Simulation summary

r2SCAN-D4//ωB97X-D3(BJ) run on gas-phase dissociative ionization e⁻ + SnF(dmamp) → SnF + dmamp⁺ (rearranged) + 2 e⁻, dmamp: 1-dimethylamino-2-methyl-2-propoxo (remark: not checked against measurements) finished: E_th (thermochemical, 0 K) = 9.05 eV
RPBE run on TaN(111)/Ir(111) contact (Ta-terminated rock-salt TaN, fcc Ir), listed from the bottom up, matched at 3:4 surface cells, strained by up to 0.5%, each crystal's close-packed rows turned from the last one's by 30° (remark: the same calculation in r2SCAN missed its lab check; an idealized interface) finished: W_ad (Ir on TaN) = 5.29 J m⁻²
dielectric-dependent range-separated hybrid r2SCAN run on an adatom of W on free-standing monolayer 2H-MoS2 (remark: the same atoms are lower as another defect; such values missed their lab check) finished: (0/+) thermodynamic transition level above the valence band edge = 1.09 eV, (0/+) thermodynamic transition level below the conduction band edge = 1.66 eV, ε(+1/0) − E_vac = -5.57 eV, (-/0) thermodynamic transition level above the valence band edge = 2.27 eV, (-/0) thermodynamic transition level below the conduction band edge = 0.49 eV, ε(0/-1) − E_vac = -4.39 eV
transition-state theory on rev-vdW-DF2//r2SCAN+rVV10 run on clean Ru(0001) surface, reaction Hf(NMe2)4 → C8H23HfN4* + H* (by C-H scission; Hf(NMe2)4 = tetrakis(dimethylamido)hafnium) at a full inhibitor layer of butanal (bound by butanal → C4H7O* + ½ H2; 3.8 per nm²), 1.57 nm² cell, gas at 10 Pa (remark: not checked against measurements; a product has no bond to the surface, and might desorb; with estimated vibrations) finished: log10(k_rev/s⁻¹) at 250 °C = 7.7